Computed values

NaTl2AsO4 (P2_1/m) / r²SCAN / Tl 6s electron count per atom (filled states): 1.8 / band center ε_6s − E_VBM of occupied Tl states: -3.16 eV / Tl 6p electron count per atom (filled states): 0.7 / band center ε_6p − E_VBM of occupied Tl states: -2.70 eV / As 4s electron count per atom (filled states): 0.5 / band center ε_4s − E_VBM of occupied As states: -8.18 eV